First-principles data

- CdZnSe2 (Pmn21): Stillinger-Weber (force field) shear modulus (Hill average) 30.41 GPa, Young's modulus (Hill average) 78.13 GPa, Poisson's ratio (Hill average) 0.284, longitudinal speed of sound in a polycrystal 4.264 km/s, transverse speed of sound in a polycrystal 2.341 km/s, elastic Debye temperature 265.3 K
- GaB3P4 (Amm2): PET-MAD-S 1.6 (machine-learned potential) shear modulus (Hill average) 81.85 GPa, Young's modulus (Hill average) 202.6 GPa, highest zone-centre vibration of the computed cell 788.0 cm⁻¹, energy of mixing from GaP and BP in the P42/mnm structure 189.5 meV/atom, Poisson's ratio (Hill average) 0.237, Vickers hardness (empirical estimate) 12.36 GPa
- ZnInGa (C2/m): PET-OMAD-S (machine-learned potential) shear modulus (Hill average) 14.50 GPa, Young's modulus (Hill average) 40.00 GPa, Poisson's ratio (Hill average) 0.379, longitudinal speed of sound in a polycrystal 3.234 km/s, transverse speed of sound in a polycrystal 1.426 km/s, elastic Debye temperature 178.3 K
- SrPtPoO6 (P312): DFT-PBEsol shear modulus (Hill average) 41.85 GPa, Young's modulus (Hill average) 109.2 GPa, elastic constant C11 196.2 GPa, elastic constant C12 98.17 GPa, elastic constant C13 59.25 GPa
- Ti6CON (P42nm): MACE-MPA-0 (machine-learned potential) shear modulus (Hill average) 100.8 GPa, Young's modulus (Hill average) 259.8 GPa, highest zone-centre vibration of the computed cell 605.9 cm⁻¹, Poisson's ratio (Hill average) 0.288
- ZrSi3S8 (P-3m1): rVV10 shear modulus (Hill average) 23.21 GPa, Young's modulus (Hill average) 58.69 GPa, elastic constant C11 142.4 GPa, elastic constant C12 47.45 GPa, elastic constant C13 11.04 GPa, elastic constant C33 38.46 GPa
- FrAgSnF6 (P312): DFT-r2SCAN shear modulus (Hill average) 4.68 GPa, Young's modulus (Hill average) 13.10 GPa, elastic constant C11 35.41 GPa, elastic constant C12 29.71 GPa, elastic constant C13 15.20 GPa, elastic constant C33 22.13 GPa
- Ir2Pd3 (R-3m): SevenNet-l3i5 (machine-learned potential) shear modulus (Hill average) 66.15 GPa, Young's modulus (Hill average) 179.9 GPa, elastic constant C11 337.3 GPa, elastic constant C12 168.4 GPa, elastic constant C13 146.2 GPa, elastic constant C33 330.1 GPa
- MgPd3Cu2 (P-3m1): PET-MAD-S 1.6 (machine-learned potential) shear modulus (Hill average) 41.21 GPa, Young's modulus (Hill average) 111.3 GPa, elastic constant C11 213.3 GPa, elastic constant C12 92.44 GPa, elastic constant C13 69.35 GPa, elastic constant C33 225.6 GPa
- CdHg4S5 (Cm): Stillinger-Weber (force field) shear modulus (Hill average) 27.22 GPa, Young's modulus (Hill average) 71.91 GPa, Poisson's ratio (Hill average) 0.321, longitudinal speed of sound in a polycrystal 3.808 km/s, transverse speed of sound in a polycrystal 1.955 km/s, elastic Debye temperature 222.7 K
- Sr3PbCu2O4F4 (Amm2): SevenNet-l3i5 (machine-learned potential) shear modulus (Hill average) 37.72 GPa, Young's modulus (Hill average) 98.53 GPa, highest zone-centre vibration of the computed cell 415.1 cm⁻¹, energy of mixing from Sr2CuO2F2 and Pb2CuO2F2 in the I4/mmm structure -7.587 meV/atom, Poisson's ratio (Hill average) 0.306, longitudinal speed of sound in a polycrystal 4.819 km/s
- Mg2Zn4In3GaO12 (Pm): MACE-MPA-0+D3(BJ) (machine-learned potential) shear modulus (Hill average) 36.41 GPa, Young's modulus (Hill average) 99.60 GPa, highest zone-centre vibration of the computed cell 744.6 cm⁻¹, energy of mixing from MgZn2In2O6 and MgZn2Ga2O6 in the R3m structure 47.65 meV/atom, Poisson's ratio (Hill average) 0.368, longitudinal speed of sound in a polycrystal 5.636 km/s